{"compound": "formation of Al(CH₃)₂* and Cl* from Al(CH₃)₂Cl* on the Al/Sc-terminated Al₃Sc(111) slab with N(CH₃)₂ preadsorbed at a surface density of 4.3 nm⁻²", "system": "1.16 nm² cell", "method": "optB88-vdW//rev-vdW-DF2", "remark": "the same calculation in rev-vdW-DF2 missed its lab check on clean surfaces' barriers; the surface itself rearranges; the layer rearranges into a higher form than its reference, and a lower one may exist; an adsorbed state may be short-lived; the barrier may be far too high, as the path may not begin at the reactant's lowest pose; a lower path, on which other bonds change too, may exist", "activation barrier from the adsorbed reactant [eV]": 1.38}
{"compound": "reaction AlH2(Me-amd)* → AlH(Me-amd)* + H* on Al/Ru-terminated RuAl(110)", "system": "Me-amd: N,N'-dimethylacetamidinate", "method": "r2SCAN+rVV10//rev-vdW-DF2", "remark": "the same calculation in rev-vdW-DF2 missed its lab check; the slab's lower magnetic state isn't used", "activation barrier from the adsorbed reactant [eV]": 0.06, "energy of the transition state relative to the gas-phase reactant [eV]": -4.36}
{"compound": "the reaction RhCl(CO)2* → RhCl(CO)* + CO* on Rh(111) precovered with 11.9 Al per nm²", "system": "1.01 nm² cell", "method": "optB88-vdW//rev-vdW-DF2", "remark": "the same calculation in rev-vdW-DF2 missed its lab check on clean surfaces' barriers; a bond is so stretched that an adsorbate may be little more than its pieces; an adsorbed state may be short-lived; it may split as it lands; the search may have missed a lower arrangement of the layer", "activation barrier from the adsorbed reactant [eV]": 0.69}
{"compound": "Si₃H₈* → SiH₃SiH₂SiH₂* + H* step on Si-terminated t-MoSi₂(112) at a PF₃ precoverage of 4.0 nm⁻²", "system": "1.24 nm² cell", "method": "RPBE//rev-vdW-DF2", "remark": "the surface itself rearranges; the layer rearranges into a lower form than its reference; an adsorbed state may be short-lived; the layer has a lower arrangement that the search missed; counts from the reactant's rearranged layer; the top may be too high, as its layer is in a higher form than the reactant's; the search may have missed a lower arrangement of the layer; the reactant is unbound in this method, so this means little", "activation barrier from the adsorbed reactant [eV]": 0.49}
{"compound": "reaction IrCp(CO)2* → IrCp(CO)* + CO* on Ir(111) precovered with 1.9 (Cp) per nm²", "system": "1.61 nm² cell", "method": "rev-vdW-DF2", "remark": "this method missed its lab check on clean surfaces' barriers; an adsorbate's ring lies on the surface, and has nearly left its metal; the layer has a lower arrangement that the search missed", "activation barrier from the adsorbed reactant [eV]": 0.11}
{"compound": "the reaction CH3C(CH2)2NH2* → CH3C(CH)(CH2)NH2* + H* on Pt(111)", "method": "rev-vdW-DF2", "remark": "this method missed its lab check", "activation barrier from the adsorbed reactant [eV]": 1.27}
{"compound": "surface reaction SiH₂Cl₂(a) → SiHCl₂(a) + H(a) on the Si termination of NbSi₂(101̄2) in the presence of 13.7 preadsorbed Si atoms per nm²", "system": "1.53 nm² cell", "method": "RPBE//rev-vdW-DF2", "remark": "the layer has a lower arrangement that the search missed; the surface itself rearranges; the reactant is unbound in this method, so this means little", "activation barrier from the adsorbed reactant [eV]": 0.78}
{"compound": "the reaction tmm* → CH2C(CH)CH2* + H* on Al-terminated Ni2Al3(10-11)", "system": "tmm: trimethylenemethane", "method": "optB88-vdW//rev-vdW-DF2", "remark": "the same calculation in rev-vdW-DF2 missed its lab check", "activation barrier from the adsorbed reactant [eV]": 1.94}
{"compound": "bond-breaking step MoO₂I₂* → MoOI₂* + O* on hydrogen-precovered molybdenum (321), 10.8 H nm⁻²", "system": "1.11 nm² cell", "method": "optB88-vdW//rev-vdW-DF2", "remark": "the same calculation in rev-vdW-DF2 missed its lab check on clean surfaces' barriers; the layer rearranges into a higher form than its reference, and a lower one may exist; it may split as it lands", "activation barrier from the adsorbed reactant [eV]": 0.62}
{"compound": "decomposition of Zr(C₂H₅)Br₃* to ZrBr₃* + C₂H₅* on D0₂₃-structured (I4/mmm) ZrAl₃(110) with Al termination", "method": "r2SCAN+rVV10//rev-vdW-DF2", "remark": "the same calculation in rev-vdW-DF2 missed its lab check", "activation barrier from the adsorbed reactant [eV]": 0.61}
{"compound": "the reaction Cu(hfac)(cod)* → Cu(hfac)* + cod* on Al-terminated θ-CuAl2(001) precovered with 1.6 hfac per nm²", "system": "1.83 nm² cell, cod: 1,5-cyclooctadiene, hfac: hexafluoroacetylacetonate", "method": "r2SCAN+rVV10//rev-vdW-DF2", "remark": "the same calculation in rev-vdW-DF2 missed its lab check on clean surfaces' barriers; the surface itself rearranges; the layer rearranges into a higher form than its reference, and a lower one may exist; an adsorbed state may be short-lived; it may split as it lands; the barrier may be far too high, as the path may not begin at the reactant's lowest pose; further bonds break past the saddle", "activation barrier from the adsorbed reactant [eV]": 1.72}
{"compound": "reaction Ti(N(CH3)2)Cl* → TiCl* + N(CH3)2* on Si/Ti-terminated Ti5Si3(0001)", "method": "rev-vdW-DF2", "remark": "this method missed its lab check; the program warned about an electronic state", "activation barrier from the adsorbed reactant [eV]": 0.53}